crystal & symmetry & case & theory & remark & result \\
\hline
N on Si's site near the interface of SiO2 on Si0.75Ge0.25(001) strained to Si & - & 8.1 Å deep in Si₀.₇₅Ge₀.₂₅, measured from interface 1 & HISS & one site in one model; the same calculation in HSE06 missed its lab check & E_t − E_v (+1/0), Si₀.₇₅Ge₀.₂₅ 0.21 eV; E_t − E_v (0/-1), Si₀.₇₅Ge₀.₂₅ 0.89 eV \\
diamond-cubic Ge & Fd-3m & interstitial Mn, at the measured lattice, charge +1, spin 2, about C3v symmetry, nucleus: Ge with 4 Ge at 2.45 to 2.53 Å and 1 Mn at 2.46 Å, 2.46 Å from the atom with the most spin & HSE06 & the isotropic part lacks core polarization & ⁷³Ge A-tensor principal component with the smallest absolute value 8.06 MHz; intermediate-magnitude principal value of the ⁷³Ge hyperfine tensor 8.06 MHz; ⁷³Ge principal hyperfine coupling constant (largest in magnitude) 10.8 MHz \\
zinc-blende SiGe & F-43m & Nb on Si's site, an ordered alloy, charge -1, spin 1, about Td symmetry, nucleus: Si with 4 Ge at 2.40 Å, 6.79 Å from the atom with the most spin, mean of 12 alike, the lower in isotropic coupling's size of 2 such & DD-PBE0 on HSE06 geometries & - & net spin within the atom's Voronoi cell 0.001 electrons \\
gaseous GeCl2Br & - & name: bromodichlorogermyl radical & G0W0@ωB97X-D3(BJ)//ωB97X-D3(BJ) & not checked against measurements & binding energy of occupied level 1, counted from the highest, with levels of like energy grouped 9.6 eV; binding energy of occupied level 2, counted from the highest, with levels of like energy grouped 11.3 eV; binding energy of occupied level 3, counted from the highest, with levels of like energy grouped 11.5 eV; binding energy of occupied level 4, counted from the highest, with levels of like energy grouped 12.2 eV; binding energy of occupied level 5, counted from the highest, with levels of like energy grouped 12.5 eV; binding energy of occupied level 6, counted from the highest, with levels of like energy grouped 13.0 eV \\
tetragonal (P42/nmc) HfO2 with Ho on 6.25% of the cation sites and compensating vacancies on 1.56% of the O sites & - & stress-free, one quasi-random Hf30Ho2O63 cell & r2SCAN+rVV10 & not checked against measurements & smallest pseudocubic lattice constant 5.065 Å; b_pc (a_pc ≤ b_pc ≤ c_pc) 5.073 Å; largest of the three pseudocubic cell lengths 5.152 Å \\
gaseous GeMe3(tBu) & - & name: (tert-butyl)trimethylgermane & G0W0@ωB97X-D3(BJ)//ωB97X-D3(BJ) & - & binding energy of occupied level 7, counted from the highest, with levels of like energy grouped 14.3 eV; binding energy of occupied level 8, counted from the highest, with levels of like energy grouped 14.9 eV; binding energy of occupied level 9, counted from the highest, with levels of like energy grouped 15.0 eV; binding energy of occupied level 10, counted from the highest, with levels of like energy grouped 16.2 eV; binding energy of occupied level 11, counted from the highest, with levels of like energy grouped 18.3 eV \\
H interstitial in amorphous In-Sn-Zn-O (In:Sn:Zn = 3:1:2) & - & model 3 (145 atoms/cell), Fermi level at E_C, reservoir ½H₂ & HSE06 & a learned potential made the glass; the activation energy is too high, to judge by measurements on In-Ga-Zn oxides & ΔE_f(min) + ΔE_m(long-range) for charge state +1 -0.18 eV \\
alpha-quartz silicon dioxide & P3₂21 & sulfur–fluorine defect pair (SO–FO), charge 0, spin 1/2, about C1 symmetry, nucleus: Si with 2 O at 1.62 to 1.64 Å and 1 S at 2.11 Å, with the most spin & DD-PBE0 on HSE06 geometries & this charge is never the stable one & net spin within the atom's Voronoi cell 0.603 electrons \\
the aqueous cleavage of the Si-Br bond of Si(SiH3)3-Br (a cluster model of silicon after a halogen's etch) by F⁻ & - & no further explicit waters, etchant at 1 mol/L, direct path with no adduct & ωB97M-V/SMD//B3LYP-D4 & this method missed its lab check; with so few waters the separated reactants lie too high, so the etchant seems too reactive & complexation free energy at 25 °C (reactant complex minus separated reactants) 16.4 kJ mol⁻¹; product-complex free energy at 25 °C, referenced to the free reactants -120.4 kJ mol⁻¹ \\
pristine tungsten (110) surface & - & one impact of a neutral 25 eV Ne atom, 0° off normal, aimed 0.1 Å from the uppermost W, initial line of flight 0.10 Å from top W and 1.48 Å from W at depth 2.1 Å, T_sub = 0 K, depth w.r.t. the uppermost host atom (+ below, − above) & r2SCAN molecular dynamics & one trajectory, not a mean & depth of the projectile at t = 0.8 fs -3.77 Å; depth of the projectile at t = 5 fs -3.12 Å; depth of the projectile at t = 9.3 fs -2.47 Å; depth of the projectile at t = 13.5 fs -1.82 Å; depth of the projectile at t = 19.1 fs -1.27 Å; depth of the projectile at t = 21.7 fs -1.40 Å \\
Pd_6 cluster on the hydroxylated (-111) surface of monoclinic HfO₂ with 2.3 nm⁻² terminal OH and 2.3 nm⁻² bridging OH & - & most stable structure that is 3D or stands on the surface & r2SCAN+rVV10 & - & r_min(Pd-Pd) within the cluster 2.52 Å; shortest distance to a surface O atom 2.06 Å; net Bader charge of the cluster -0.05 e; sum of the Hirshfeld spin moments of the cluster atoms 1.9 μ_B; cluster–support adhesion energy, E_adh (gas-phase cluster fixed in the adsorbed geometry as reference, positive for binding) 5.93 eV \\
C (carbon) & Fd-3m & substitutional palladium dopant (PdC), charge 0, spin 1, about C3v symmetry, nucleus: C with 3 C at 1.48 to 1.51 Å and 1 Pd at 1.86 Å, 1.86 Å from the atom with the most spin, mean of 3 alike & r2SCAN on HSE06 geometries & - & net spin within the atom's Voronoi cell 0.326 electrons \\